When a parallel bilayer of GaSe-type AlS on H-MoTe2 in AbA BccB stacking (sites lettered from the bottom, anions in capitals, strained to a common lattice) is calculated with HSE06 on r²SCAN+rVV10 geometries (remark: not checked against measurements), the energy of the valence band top at K measured from the vacuum level above is -5.163 eV, the share of the VBM partial charge density in layer 1 from the bottom is 100 %, the share of the VBM partial charge density in layer 2 from the bottom is 0.00 %, the EC(M) − E_vac,top is -3.962 eV, the fraction of the CBM probability density in layer 1 from the bottom is 2 % and the fraction of the CBM probability density in layer 2 from the bottom is 98 %.
We ran rev-vdW-DF2 with spin-orbit coupling on the polar AbA BcB configuration of parallel bilayer WSe2 (biaxially strained by +4%, stacking written from the bottom layer up, anion sites capitalized) (remark: not checked against measurements) and found that its energy of the valence band top at the Gamma point measured from the vacuum level above is -5.037 eV, its share of the VBM partial charge density in layer 1 from the bottom is 45 %, its share of the VBM partial charge density in layer 2 from the bottom is 55 %, its K-valley conduction band edge Ec relative to the vacuum level on the upper side is -4.420 eV, its fraction of the CBM probability density in layer 1 from the bottom is 100 % and its fraction of the CBM probability density in layer 2 from the bottom is 0.00 %.
We ran rev-vdW-DF2 on antiparallel bilayer HfS2 with AbC AcB stacking (stacking listed bottom to top, anions in uppercase) (remark: not checked against measurements) and found that its vacuum-aligned VBM (upper-side vacuum) is -6.461 eV and its E_CBM − E_vac (top side) is -5.346 eV.
When monolayer GeSe in the SnS structure (polar initial guess, then relaxed) is calculated with PBEsol with spin-orbit coupling (remark: not checked against measurements), the valence band maximum relative to the vacuum above (at 0.80 of the way from Γ to X) is -4.308 eV and the vacuum-aligned CBM at fractional position 0.85 along Γ→Y (top-side vacuum reference) is -3.468 eV.
We ran HSE06 on r²SCAN+rVV10 geometries on a stack of MoSe2, WSe2 and WSe2 (bottom to top) in AbA BcB CbC stacking (anion positions in capital letters, lowest plane first, strained to remove the lattice mismatch) (remark: not checked against measurements) and found that its energy of the valence band top at the Gamma point measured from the vacuum level above is -5.327 eV, its share of the VBM partial charge density in layer 1 from the bottom is 12 %, its share of the VBM partial charge density in layer 2 from the bottom is 61 %, its share of the VBM partial charge density in layer 3 from the bottom is 27 %, its K-valley conduction band edge Ec relative to the vacuum level on the upper side is -3.825 eV and its fraction of the CBM probability density in layer 1 from the bottom is 100 %.
When a bilayer of GaSe-type Ga2SSe (Se-Ga-Ga-S from the bottom) on H-MoTe2 in AbA CaaC stacking (anion positions in capital letters, lowest plane first, strained to remove the lattice mismatch) is calculated with LDA (remark: not checked against measurements), the vacuum-aligned VBM (upper-side vacuum) is -5.356 eV and the E_CBM − E_vac (top side) is -4.307 eV.
We ran optB86b-vdW on a stack of α-In2Se3 (fourfold side down), α-In2Se3 (fourfold side up) and α-In2Se3 (fourfold side down) (bottom to top) in AbBcA BcAaB AbBcA stacking (stacking listed bottom to top, anions in uppercase) (remark: not checked against measurements) and found that its vacuum-aligned VBM (upper-side vacuum) is -6.374 eV and its E_CBM − E_vac (top side) is -6.000 eV.
We ran rev-vdW-DF2 with spin-orbit coupling on a stack of MoS2, MoS2 and WS2 (bottom to top) in AbA BcB CbC stacking (sites lettered from the bottom, anions in capitals, strained to a common lattice) (remark: not checked against measurements) and found that its energy of the valence band top at the Gamma point measured from the vacuum level above is -5.543 eV, its share of the VBM partial charge density in layer 1 from the bottom is 14 %, its share of the VBM partial charge density in layer 2 from the bottom is 55 %, its share of the VBM partial charge density in layer 3 from the bottom is 31 %, its vacuum-aligned CBM at fractional position 0.53 along Γ→K (top-side vacuum reference) is -4.494 eV and its fraction of the CBM probability density in layer 1 from the bottom is 50 %.